Calculated properties

neodymium(III) sulfate [No. 15]; DFT-r2SCAN; 5d orbital population per Nd atom (occupied states) 1.1; band center ε_5d − E_VBM of occupied Nd states -4.11 eV; 3p orbital population per S atom (occupied states) 1.2; band center ε_3p − E_VBM of occupied S states -6.13 eV; 2p orbital population per O atom (occupied states) 4.8; band center ε_2p − E_VBM of occupied O states -2.78 eV
La3In3AlGe2 [No. 189]; DFT-r2SCAN; cell volume per atom 25.5 Å3/atom
MgInSb [Pnma]; r2SCAN+rVV10 shifted to the HSE06 gap; refractive index n (λ → ∞) 5.24; high-frequency dielectric constant 27.5; n(589 nm) 5.03; optical anisotropy Δn in the long-wavelength limit 1.124; double refraction for 589 nm light 1.650; photon energy hν at the 1 per micron onset of direct absorption 0.69 eV
Fe9O10 [No. 2]; DFT-HSE06; calculated direct band gap 1.80 eV
Au3GeSb2 [No. 139]; DFT-r2SCAN; DOS at the Fermi level (SOC included) 0.43 per eV per atom
Mg2MnPd5 [No. 55]; DFT-r2SCAN; maximum ρλ over the transport axes 19.4 ×10⁻¹⁶ Ω m²
TaNb5C4 [No. 12]; DFT-r2SCAN; C11 471 GPa; C12 126 GPa; C13 155 GPa; C22 491 GPa; C23 157 GPa; C33 420 GPa
Pb2CdI6 [P-31m]; r2SCAN shifted to the HSE06 gap+SOC; calculated E_onset − Eg 0.04 eV; photon energy hν at the 10 per micron onset of direct absorption 2.86 eV; direct optical absorption coefficient α at λ = 589 nm 0.00 per μm; theoretical maximum power conversion efficiency of a 0.5 μm thick solar cell from direct absorption 10.3 %
Hf2RhPt [No. 26]; DFT-r2SCAN; 5d orbital population per Hf atom (occupied states) 2.9; band center ε_5d − EF of occupied Hf states -2.89 eV; 4d orbital population per Rh atom (occupied states) 8.3; band center ε_4d − EF of occupied Rh states -3.05 eV; 5d orbital population per Pt atom (occupied states) 8.8; band center ε_5d − EF of occupied Pt states -4.31 eV
Ba2CrTaS6 [R-3m]; DFT-r2SCAN; m* of holes parallel to the (001) plane 0.59 m0; mh* (∥ c) 1.2 m0
Ca2Ni2P [C2/c]; DFT-r2SCAN; cell volume per atom 17.9 Å3/atom
Ba3PbCl8 [I4/mmm]; r2SCAN+rVV10; ΔHf -2.61 eV atom⁻¹
MgZr2TiN [P4/mmm]; DFT-r2SCAN; DOS at the Fermi level 0.50 per eV per atom
NaCeTi2O6 [No. 155]; r2SCAN+U; convex hull distance ΔE_hull 0.0 meV atom⁻¹; calculated density 5.16 g/cm^3
Sc2Pt5Ga [No. 55]; DFT-r2SCAN; DOS at the Fermi level (SOC included) 0.48 per eV per atom
Sr3Sc2(SeO3)6 [R-3c]; r2SCAN shifted to the HSE06 gap; refractive index n (λ → ∞) 1.80; high-frequency dielectric constant 3.22; n(589 nm) 1.82; optical anisotropy Δn in the long-wavelength limit 0.109; double refraction for 589 nm light 0.117; Abbe value 39
Y4Ni3Au [No. 25]; DFT-r2SCAN; L* value 80; redness (a*) -1; CIELAB b* (+ yellow, − blue) 3; chroma (C*ab) 3
RhIrIn2 [No. 123]; DFT-r2SCAN; ratio of absorption cross-section to particle volume for a small sphere suspended in water at wavelengths of 400 to 700 nm 17 μm²/μm³; ratio of absorption cross-section to particle volume for a small sphere suspended in water at wavelengths of 700 to 1350 nm 6.8 μm²/μm³
La5PtTe2 [No. 55]; r2SCAN+rVV10; nearest-neighbour La–Pt distance 2.87 Å; nearest-neighbour La–Te distance 3.30 Å
SrAu3Al3 [No. 11]; DFT-r2SCAN; DOS at the Fermi level (SOC included) 0.36 per eV per atom
C14H10CoN8O2 [C2/m]; DFT-HSE06; calculated energy band gap 3.84 eV
Zn(HSO4)2 [P21/c]; r2SCAN shifted to the HSE06 gap; principal refractive index at 589 nm (axis inclined 8° to c) 1.58; index of refraction along b at a wavelength of 589 nm 1.61; n(589 nm) nearly ⊥ bc 1.61
Cu3NbSeS3 [No. 160]; DFT-r2SCAN; C11 74.2 GPa; C12 21.0 GPa; C13 29.5 GPa; C33 72.4 GPa; C44 34.6 GPa; C14 8.8 GPa
Sc2Rh5AlB2 [No. 127]; DFT-r2SCAN; Drude plasma energy ħΩ_p 2.60 eV; root-mean-square Fermi velocity 3.66 ×10⁵ m/s; interconnect figure of merit ρλ 28.7 ×10⁻¹⁶ Ω m²; lowest plasma frequency ωp 2.12 eV; maximum plasma energy ħω_p 3.36 eV; resistivity–mean free path product along the best axis 18.0 ×10⁻¹⁶ Ω m²